* copper [No. 225], cleavage through a sheet of Be on Cu sites in the (100) plane, 3.92 Be atoms/nm² (1 per 4 primitive surface cells), charge-neutral supercell, cleaved between atomic layers 1.79 Å apart: PBEsol on rescaled r²SCAN geometries (remark: the same calculation in r2SCAN missed its lab check) change in the relaxed work of separation per Be atom (its segregation energy from the crystal to the new surface, negative if it embrittles) 0.07 eV, relative change in the relaxed work of separation (from the pure crystal's) 1.2 %